vdW-DF3-opt1 predicts that Ti3In (I4/mmm) has an enthalpy of formation of -0.15 eV atom⁻¹.

optB86b-vdW predicts that Zr2VRe (R-3m) (remark: doubtful: it includes the strain energy of another functional's geometry) has an enthalpy of formation of -0.09 eV atom⁻¹.

r²SCAN predicts that BeAg2TiS4 (I-42m) has an enthalpy of formation of -0.85 eV atom⁻¹.

SCAN+rVV10 gives LaScPt2Ga2 (P-3m1) an enthalpy of formation of -1.30 eV atom⁻¹.

PET-OMat-S (machine-learned potential) predicts that In3Al2As4Sb (R3m) has an enthalpy of formation of -0.25 eV atom⁻¹.

GGA-PBEsol gives TaNbP2O10 (Amm2) an enthalpy of formation of -2.35 eV atom⁻¹.

HSE predicts that TlVBr6 (C2/m) (remark: doubtful: it relaxed to a cell whose proportions differ from the given one's by over 8%) has an enthalpy of formation of -0.80 eV atom⁻¹.

r2SCAN+D3(BJ)-ATM predicts that MgAg2SnSe4 (P-42m) has an enthalpy of formation of -0.56 eV atom⁻¹.